First-principles data

Calculations on BaCu5ZnP2 (No. 123) with r2SCAN yield an imaginary dielectric function ε2 (interband only) at 3 eV of 9.6 and an imaginary dielectric function ε2 (interband only) at 5 eV of 7.4. Calculations on Lu2Cu2In (No. 127) with r2SCAN yield a reflectance at 450 nm of 46 %, a reflectance at 550 nm of 56 %, a reflectance at 633 nm of 62 % and a reflectance at 650 nm of 62 %. Calculations on YRhInGa4 (No. 123) with r2SCAN yield an enthalpy of formation of -0.60 eV atom⁻¹. Calculations on Nb3VO8 (No. 8) with r2SCAN+U yield a mean atoms-in-molecules (AIM) basin volume for Nb of 9.9 Å³, a mean atoms-in-molecules (AIM) basin volume for V of 9.5 Å³ and a mean atoms-in-molecules (AIM) basin volume for O of 14.6 Å³. Calculations on Ca6Pd5Sn (No. 71) with r2SCAN yield a lightness (L*) of 85, an a* of -2, a b* value of 16 and a C* of 16. Calculations on K3Au3As2 (R-3m) with r2SCAN+rVV10 yield an average volume per atom of 26.8 Å³/atom. With r2SCAN, we obtain for BaCaPd2Ga2 (P-3m1) a DOS at the Fermi level of 0.49 per eV per atom. Calculations on Ca2RuZn6 (No. 164) with r2SCAN yield an optical absorption per unit volume of a small spherical particle in water between 400 and 700 nm of 15 μm²/μm³ and an optical absorption per unit volume of a small spherical particle in water between 700 and 1350 nm of 4.0 μm²/μm³. With r2SCAN, we obtain for MgPd2Zn5 (No. 55) a bare intraband plasma frequency ħω_p of 7.78 eV, a lowest bare plasma energy over all polarisations of 7.55 eV, a lowest plasmon frequency of 13.05 eV, a −Re(ε)/Im(ε) at a wavelength of 633 nm of 0.99, an opaque-surface solar absorptance α_sol of 22 % and a visible light transmittance of a 10 nm film of 34 %. Calculations on CsErSnI6 (P312) with r2SCAN+rVV10 yield a number of electrons in occupied 5p states per I atom of 5.4 and a normalized first moment of the occupied I 5p projected density of states about the VBM of -1.79 eV. With r2SCAN+rVV10, we obtain for Cs3LaCe2Te6 (No. 12) a total magnetic moment per atom of 0.00 Bohr magnetons per atom. Calculations on Mg2CdAs2 (No. 156) with r2SCAN yield an enthalpy of formation of -0.56 eV atom⁻¹.